Within DFT-HSE06, the neutral Se_{Sn} defect (site 3 of 3) in CdSn5Se6 in No. 12 (36-atom simulation cell, with respect to the elemental phases) is found to have an E_form of 1.1 eV.

Within PBEsol+DMFT, VWRu(1 0 0) in No. 129 (7.6-Å-thick slab) is found to have a largest screened d-shell local moment in the paramagnetic phase of 0.310 Bohr magnetons, a largest instantaneous d-electron local moment of 1.894 Bohr magnetons and a quasi-particle mass in units of the bare band mass of 1.173.